Calculated properties

| Crystal | Symmetry | Case | Functional | Remark | Result |
|---|---|---|---|---|---|
| Ag4Cu5 | P3m1 | Au substituting for Ag (site 3 of 4), 25% Au | HSE | - | N(E) within ~0.4 eV of E_F 0.236 states/eV per atom |
| germanium | R-3m | - | MN15-L | doubtful: the k-mesh, or the interpolation on it, may be too coarse | N(E) within ~0.4 eV of E_F 0.529 states/eV per atom |
| (010)-oriented Rh6CuAl5 surface | Cmmm | film 12.6 angstroms in thickness | r²SCAN | - | mean NN distance 2.532 Å; film thickness (nucleus to nucleus) 10.60 Å; shortest interatomic distance d_min 2.503 Å |
| HfRh6Ga | P4/mmm | neutral point defect Rh_Hf, 32 atoms per supercell | r²SCAN | - | average outward movement of the atoms coordinating the defect site -0.059 Å; largest displacement of a host atom 0.068 Å |
| ScRu2As2 | Fmmm | - | GGA-PBEsol | - | N(E) within ~0.4 eV of E_F 0.457 states/eV per atom |
| MoRu3Si2 | - | (110)-oriented slab, film thickness ~8 Å, plane indexed on the ordered lattice | r²SCAN | - | N(E) within ~0.2 eV of E_F 0.487 states/eV per atom |
| Sc3PdO | Cmcm | neutral point defect V_Sc (15-fold site), supercell size: 30 atoms, reference: pure elements | MACE-MPA-0 (machine-learned potential) | - | formation energy E_f 1.97 eV |
| Zr2SSeTe2 | Pm | sheet, 1 layer | HSE06+D3(BJ) | - | VBM depth below vacuum 5.12 eV |
| (10-10)-oriented Hf4CN3 surface | P-3m1 | film 13.6 angstroms in thickness | rev-vdW-DF2 | - | N(E) within ~0.2 eV of E_F 0.300 states/eV per atom |
| Fe5GaSn2 | Cmmm | - | SevenNet-l3i5 (machine-learned potential) | doubtful: it relaxed to a cell whose proportions differ from the given one's by over 8% | mixing enthalpy with respect to Cmmm Fe5Ga3 and Cmmm Fe5Sn3 1.735 meV per atom |
| Ta2TiNb3Pt2 | C2 | - | r²SCAN | - | R at 589 nm 64.66 %; refractive index at 589 nm 3.994; imaginary refractive index (589 nm) 4.503; refractive index at 193 nm 1.783; imaginary refractive index (193 nm) 2.606 |
| BaMgH4 | Cmcm | - | PET-OMAD-S (machine-learned potential) | - | formation energy from the elements -0.44 eV/atom |
| (11-20)-oriented ordered Mg0.25Zn0.75S0.25Se0.75 surface | P3m1 | film 4.0 angstroms in thickness | HSEsol | - | calculated band gap 3.90 eV |
| trilayer nickelate La-438 | - | - | HSE | - | max. atomic spin moment m_s 0.800 μB |
| (10-10)-oriented Y3Rh2PdIn3 surface | P-62m | film 12.9 angstroms in thickness | SCAN+rVV10 | - | N(E) within ~0.2 eV of E_F 0.698 states/eV per atom |
| SrCa4O5 | C2/m | (010) surface, 6.8 Å film | r²SCAN+D3(BJ)-ATM | - | surface energy σ 1.66 J m⁻² |
| La3Rh2In3 | P-1 | neutral point defect V_La (14-fold site), 32 atoms per supercell | GGA-PBEsol | - | N(E) within ~0.4 eV of E_F 0.617 states/eV per atom |
| Zn2NI | Pnma | - | r²SCAN+D3(BJ)-ATM | - | formation energy from the elements -0.43 eV/atom |
| SnInO4 | I-4m2 | point defect Ge_Sn, substitution level 1/5 | r²SCAN | - | N(E) within ~0.4 eV of E_F 0.927 states/eV per atom |
| (10-10)-oriented ScRu3Sn2 surface | P-3m1 | film 7.8 angstroms in thickness | BEEF-vdW | - | electron work function 4.19 eV |
| Ba2SrZr2PbO9 | P-3m1 | - | mBEEF | - | average electron effective mass 0.61 mₑ |
| Fe2Ni5 | C2/m | - | MACE-MPA-0 (machine-learned potential) | - | average volume per atom 11.2 A^3/atom |
| (10-10)-oriented Ni6Ge2Si surface | P-62m | film 16.7 angstroms in thickness | optPBE-vdW | - | electron work function 5.01 eV |
| In5GeS4 | I4/m | - | r²SCAN | - | average volume per atom 22.4 A^3/atom |